With r²SCAN + SOC, we obtain for La2MgCrO6 (space group P-1) a magnetic anisotropy energy density of 0.013 MJ/m³ and an E$_{MCA}$ of 0.0094 meV per magnetic atom.
With r2SCAN, we obtain for CrCu$_2$Cs$_2$S$_4$ (space group No. 132) an electron effective mass in the ab plane of 1.4 m_0 and an electron effective mass along the c axis of 0.50 m_0.
Calculations on C$_{10}$H$_8$ClN$_3$O$_4$ (space group No. 4) with r²SCAN+rVV10 yield a mean net atomic charge of C from Bader analysis of 0.41 e, a mean net atomic charge of H from Bader analysis of 0.25 e, a mean net atomic charge of O from Bader analysis of -0.88 e, a mean net atomic charge of N from Bader analysis of -0.79 e and a mean net atomic charge of Cl from Bader analysis of -0.22 e.
Calculations on PaMnTl$_2$S$_4$ (space group No. 10) with r2SCAN yield a magnetic moment per atom of 0.00 μ_B/atom.